When Si: the Si(001) surface with 1 B and 2 Ga added, structure 2fc0cb is calculated with PBEsol, the relative energy (starting structure = 0) is 0.34 eV.